Calculated properties

Co2NiSn6 (space group P-3m1) by DFT-LDA → density of states within about 0.2 eV of the Fermi energy 0.378 states/eV per atom
Hf2ZrMoN4 (space group P3m1), +1% biaxial strain parallel to (0001) by r2SCAN+rVV10 → calculated band-gap energy 0.00 eV
CaF2-type cobalt disilicide, +3% axial strain in the [110] direction by DFT (PBE) (remark: without LO-TO splitting) → highest phonon wavenumber at q = 0 (without LO–TO splitting) 342 cm⁻¹
In4PAs2Sb (space group Amm2) by HSE03 (remark: doubtful: it includes the strain energy of another functional's geometry) → energy difference ΔE with respect to the Pmm2 ordered configuration 9.315 meV per atom
PbZnZr2O6 (space group P4/mmm) by DFT (PBEsol) (remark: without LO-TO splitting) → highest phonon wavenumber at q = 0 (without LO–TO splitting) 841 cm⁻¹
ordered Si0.5Sn0.5 (space group Pmma), (001)-plane biaxial strain: +1.5%, cell clamped out of plane by PET-MAD-S 1.6 (machine-learned potential) → lowest optical phonon frequency at Γ (imaginary shown as negative) 78.03 cm⁻¹
BaPbSn2O6 (space group P4/mmm), +1.6% biaxial strain parallel to (001) by DFT (PBE) → cell parameter a 4.226 angstrom, lattice parameter c 8.228 angstrom, density ρ 7.662 g cm⁻³, average nearest-neighbor distance 2.253 angstrom, smallest first-neighbour distance of tin 2.034 angstrom, longest Sn–X distance (X = first-shell neighbor) 2.113 angstrom
L12 Pd3Au by PET-OMAD-S (machine-learned potential) (remark: without LO-TO splitting) → highest phonon wavenumber at q = 0 (without LO–TO splitting) 209 cm⁻¹
w-boron nitride, (10-10)-plane biaxial strain: -3%, cell clamped out of plane by DFT (PBEsol) → average nearest-neighbor distance 1.527 angstrom, smallest first-neighbour distance of nitrogen 1.527 angstrom, longest N–X distance (X = first-shell neighbor) 1.547 angstrom
IrCu2Al (space group R3m) by PET-OMat-S (machine-learned potential) (remark: without LO-TO splitting) → highest phonon wavenumber at q = 0 (without LO–TO splitting) 310 cm⁻¹
cadmium(II) fluoride (CdF2) (space group Pbcn) by DFT-LDA → calculated band-gap energy 2.66 eV; vs measured: CdF2 (Fm-3m): band gap = 8.0 eV (approximate value)
Sb4OSe4Te (space group Cm) by PBE+D3(BJ) → cell parameter a 19.73 angstrom, unit cell dimension b 3.968 angstrom, lattice parameter c 6.807 angstrom, density ρ 5.957 g cm⁻³, average nearest-neighbor distance 2.639 angstrom, lattice angle β of the conventional cell 97.98 deg
GeC (space group P3m1), -4.5% biaxial strain in the (0001) plane, other dimensions held by GFN1-xTB (tight binding) → lowest optical phonon frequency at Γ (imaginary shown as negative) 86.66 cm⁻¹
ZnSnBr6 (space group R-3) by DFT (PBEsol) → density ρ 5.043 g cm⁻³, average nearest-neighbor distance 2.608 angstrom, cell parameter a 6.534 angstrom, lattice parameter c 17.73 angstrom, average of the 6 shortest interatomic distances from the Sn site 2.646 angstrom
Ir5Co3Al8 (space group Amm2) by DFT-LDA → density of states within about 0.4 eV of the Fermi energy 0.298 states/eV per atom
cubic strontium hafnate (space group Pm-3m) by HSE06@PBE → calculated band-gap energy 5.55 eV; vs measured: band gap = 6.1 eV (cubic perovskite)